First-principles data

HSE06+TS (on r2SCAN+D4's structures) predicts that Br₂MoO₂ (Cc, no. 9) (scheme: MBD-FI, parts: layers) has an exfoliation energy per unit area (HSE06+TS-vdW) of 11.1 meV/Å^2.
HSE06+TS (on r2SCAN+rVV10's structures) predicts that FO₃PSn (P2₁/c, no. 14) (scheme: MBD-FI, parts: layers) has an exfoliation energy per unit area (HSE06+TS-vdW) of 17.7 meV/Å^2.
HSE06+TS (on r2SCAN+rVV10's structures) gives PdTeSe (P3m1) (scheme: MBD-FI, parts: layers) an exfoliation energy per unit area (HSE06+TS-vdW) of 42.2 meV/Å^2.
HSE06+TS (on r2SCAN+rVV10's structures) gives 1T-Se₂V (scheme: MBD-FI, parts: layers) an exfoliation energy per unit area (HSE06+TS-vdW) of 31.1 meV/Å^2.
HSE06+TS (on r2SCAN+D4's structures) predicts that β-ClHfN (scheme: MBD-FI, parts: layers) has an exfoliation energy per unit area (HSE06+TS-vdW) of 23.0 meV/Å^2.
HSE06+TS (on r2SCAN+U+rVV10's structures) gives haydeeite (Cl₂Cu₃H₆MgO₆) (scheme: MBD-FI, parts: layers) an exfoliation energy per unit area (HSE06+TS-vdW) of 45.4 meV/Å^2.
HSE06+TS (on r2SCAN+rVV10's structures) predicts that AsGe₃Te₆ (P2₁/m, no. 11) (scheme: MBD-FI, parts: layers) has an exfoliation energy per unit area (HSE06+TS-vdW) of 27.9 meV/Å^2.
HSE06+TS (on r2SCAN+rVV10's structures) gives F₈Ge₂Hf (C2/m, no. 12) (scheme: MBD-FI, parts: layers) an exfoliation energy per unit area (HSE06+TS-vdW) of 15.2 meV/Å^2.